First-principles data

compound; space group; system; method; result; measured
Ti2WC3; Amm2; -; DFT-r2SCAN; "mass per unit volume 8.200 g/cm³; average distance from each atom to its closest neighbor 2.182 Å; cell parameter a 2.761 Å; b 2.965 Å; cell length c 15.62 Å; average of the 6 shortest interatomic distances from the Ti site 2.220 Å"; -
LaBa3C4; I4/mmm; -; DFT-r2SCAN; "mass per unit volume 5.307 g/cm³; average distance from each atom to its closest neighbor 2.527 Å; cell parameter a 5.959 Å; cell length c 10.56 Å; average of the 6 shortest interatomic distances from the C site 2.875 Å"; -
CuNiSc; Imma; -; DFT-r2SCAN; "mass per unit volume 6.599 g/cm³; average distance from each atom to its closest neighbor 2.587 Å; cell parameter a 4.871 Å; b 4.990 Å; cell length c 6.924 Å; average of the 16 shortest interatomic distances from the Sc site 2.916 Å"; -
SrCu4P2; R-3m; -; DFT-r2SCAN; "mass per unit volume 6.129 g/cm³; average distance from each atom to its closest neighbor 2.449 Å; cell parameter a 4.032 Å; cell length c 23.31 Å; average of the 10 shortest interatomic distances from the P site 2.673 Å"; -
Y3LiNiCuAl3; P-6; -; DFT-r2SCAN; "mass per unit volume 4.510 g/cm³; average distance from each atom to its closest neighbor 2.722 Å; cell parameter a 7.033 Å; cell length c 4.099 Å; average of the 9 shortest interatomic distances from the Li site 2.946 Å"; -
Cd2SeTe; P3m1; -; DFT-r2SCAN; "mass per unit volume 5.592 g/cm³; average distance from each atom to its closest neighbor 2.706 Å; cell parameter a 4.488 Å; cell length c 7.344 Å; average of the 4 shortest interatomic distances from the Cd site 2.753 Å"; -
SnO2; Fddd; -; DFT-r2SCAN; "mass per unit volume 6.102 g/cm³; average distance from each atom to its closest neighbor 2.058 Å; mean interatomic distance between tin and its 6 nearest neighbouring atoms 2.066 Å"; SnO2 (P42/mnm): density = 7 g/cm³ (288 to 298 K)
AlGa5As6; C222; -; DFT-r2SCAN; "mass per unit volume 5.014 g/cm³; average distance from each atom to its closest neighbor 2.454 Å; cell parameter a 5.670 Å; b 17.00 Å; cell length c 5.670 Å; average of the 4 shortest interatomic distances from the As site 2.455 Å"; -
Y3LaC8; Immm; -; DFT-r2SCAN; "mass per unit volume 4.701 g/cm³; average distance from each atom to its closest neighbor 1.694 Å; cell parameter a 5.318 Å; b 6.288 Å; cell length c 10.60 Å; mean interatomic distance between yttrium and its 10 nearest neighbouring atoms 2.674 Å"; -
Zn2NaK3Se4; Cm; -; DFT-r2SCAN; "mass per unit volume 3.470 g/cm³; average distance from each atom to its closest neighbor 2.774 Å; cell parameter a 14.55 Å; b 6.387 Å; cell length c 6.844 Å; conventional-cell β 118.0 °"; -
ZnSnMg4O6; C2/m; -; DFT-HSE06; "mass per unit volume 4.931 g/cm³; average distance from each atom to its closest neighbor 2.116 Å; cell parameter a 16.31 Å; b 3.045 Å; cell length c 5.375 Å; conventional-cell β 107.9 °"; -
CdZnO2; P-4m2; -; DFT-r2SCAN; "mass per unit volume 6.224 g/cm³; average distance from each atom to its closest neighbor 2.040 Å; mean interatomic distance between zinc and its 4 nearest neighbouring atoms 1.989 Å; mean interatomic distance between cadmium and its 4 nearest neighbouring atoms 2.196 Å"; -
HgSrF4; P4/nmm; superlattice period 2 + 2; DFT-HSE06; "mass per unit volume 6.547 g/cm³; average distance from each atom to its closest neighbor 2.457 Å; cell parameter a 4.029 Å; cell length c 11.38 Å; mean interatomic distance between strontium and its 8 nearest neighbouring atoms 2.494 Å; mean interatomic distance between mercury and its 8 nearest neighbouring atoms 2.439 Å"; -
half-Heusler CoMnTe; -; -; DFT-PBEsol; "mass per unit volume 8.356 g/cm³; average distance from each atom to its closest neighbor 2.498 Å; cell parameter a 5.768 Å; average of the 8 shortest interatomic distances from the Co site 2.498 Å"; -
ZnMgS2; Pmc2_1; -; DFT-r2SCAN; "mass per unit volume 3.022 g/cm³; average distance from each atom to its closest neighbor 2.364 Å; cell parameter a 3.907 Å; b 6.794 Å; cell length c 6.368 Å; average of the 4 shortest interatomic distances from the S site 2.395 Å"; -
SnZnNa2Se2S2; C2; -; DFT-r2SCAN; "mass per unit volume 3.535 g/cm³; average distance from each atom to its closest neighbor 2.492 Å; cell parameter a 14.51 Å; b 5.653 Å; cell length c 5.568 Å; conventional-cell β 111.6 °"; -